Computed values

r2SCAN run on GeSi4C (P3m1, #156), Bi_Ge, 1 out of 4 finished: substitutional energy = 2.6 eV
PBEsol run on ordered Ga0.5Al0.5N (Cm, #8), Zn_Al (site 1 of 3), 1 out of 9 finished: cell parameter a = 11.57 angstrom, unit-cell parameter b = 3.154 angstrom, cell parameter along the c axis = 7.481 angstrom, ⟨d⟩ from the doped site to its 4 NNs = 2.005 angstrom, per-atom volume change ΔV/V0 = 0.730 %
BLYP run on YInGa4Al2N8 (Cm, #8) finished: formation energy per atom = -0.8 eV atom⁻¹
PBE run on Ta3Ga2, (100) film, thickness ~10 Å, Cd replacing the outermost Ga atoms finished: work function = 3.9 eV
PBEsol run on SiGe (R-3m), (11-20) surface, 7.9 Å film, hydrogen-capped finished: surface formation energy with respect to the bulk and H2 molecules = 0.254 J/m2
PBEsol run on (010)-oriented ordered Sc0.4In0.4Al0.2N surface (Imm2, #44), t_film = 9.1 Å finished: conduction band minimum below the vacuum level = 3.1 eV
PBE run on L12 Ni3Fe (Pm-3m), (111) surface, 6.1 Å film finished: average nearest-neighbor distance ⟨dNN⟩ = 2.471 angstrom, film thickness (nucleus to nucleus) = 4.035 angstrom, shortest nearest-neighbor distance = 2.466 angstrom
PBE run on NaNbSeS (P-6m2), (11-20) surface, 3.4 Å film (remark: doubtful: it includes the strain energy of another functional's geometry) finished: surface energy = 0.8 J/m2
PBE run on ZrGeO4 (I41/a), (001) surface, 10.5 Å film finished: conduction band minimum below the vacuum level = 3.6 eV
r2SCAN+D3(BJ) run on Hf2TiS3Se3 (Cm, #8), sheet, 1L finished: E_vac − E_VBM = 6.0 eV
PBE0@PBE run on (110)-oriented zincblende tin carbide surface (F-43m, #216), H-passivated thin film, t = 8.9 Å finished: computed Eg (direct) = 3.249 eV
PBE run on Bi2RuFeO6 (R3, #146) (remark: not the ground state) finished: DOS near EF (about ±0.4 eV) = 0.700 states/eV per atom, spin polarisation in the vicinity of the Fermi level = 1.01 %, maximum site-projected spin moment = 3.454 μB
PBEsol run on PtSn2, (111) film, thickness ~11 Å, In replacing the outermost Sn atoms finished: DOS near EF (about ±0.2 eV) = 0.448 states/eV per atom
HSE06@PBE run on kyanite (Al2SiO5) (P-1), neutral O vacancy (site 5 of 10), 32-atom cell finished: computed largest spacing between adjacent energy levels near the Fermi level = 4.610 eV, computed electronic gap between occupied and empty levels = 4.610 eV [lab value: undoped Al2SiO5 (kyanite, P-1): band gap 9.4 eV (300 K, normal-incidence specular reflectance)]
PBEsol run on Pt5NiSi3 (Amm2) finished: ΘD (elastic) = 249.6 K
PBE run on rocksalt zirconium carbide finished: cell parameter a = 4.709 angstrom, crystallographic density Dx = 6.565 g/cm^3, average nearest-neighbor distance ⟨dNN⟩ = 2.355 angstrom, shortest nearest-neighbor distance = 2.355 angstrom [lab value: a = 4.685 Å, density 6.66 g/cm³ (face-centred cubic, theoretical (full) density)]
LDA run on (11-20)-oriented hexagonal cadmium selenide surface, t_film = 8.6 Å (remark: doubtful: it includes the strain energy of another functional's geometry) finished: surface energy = 0.4 J/m2
HSE06@PBE run on SnSiO4 (Cmmm), (010) surface, 16.1 Å film finished: computed VBM–CBM gap = 3.2 eV
PBE run on (100)-oriented AgAl5 surface (C2/m, #12), t_film = 7.1 Å finished: surface energy = 0.8 J/m2
HSE06 run on diamond cubic Si (Fd-3m), (110) surface, 5.8 Å film, hydrogen-capped finished: conduction band minimum below the vacuum level = 3.1 eV
PET-OMat-S (machine-learned potential) run on GaBP2 (R3m, #160) finished: elastic stiffness c44 = 66.76 GPa, Voigt-Reuss-Hill Poisson ratio ν_VRH = 0.221, Vickers hardness HV from an empirical formula = 10.78 GPa, isotropic aggregate VP = 7.357 km/s, vt (polycrystal) = 4.401 km/s, ΘD (elastic) = 574.8 K
LDA run on rubidium aluminate (Pna21, #33) finished: computed VBM–CBM gap = 3.5 eV
PBEsol run on vanadium dioxide(R), (001) slab, t_film = 7.0 Å finished: DOS near EF (about ±0.2 eV) = 0.472 states/eV per atom, spin polarisation in the vicinity of the Fermi level = 81.24 %, maximum site-projected spin moment = 0.916 μB
vdW-DF2 run on ordered W0.5Mo0.5S0.5Se1.5 (P3m1, #156), N_Se (site 1 of 3), 1 out of 12 (remark: doubtful: it includes the strain energy of another functional's geometry) finished: substitutional energy = 0.6 eV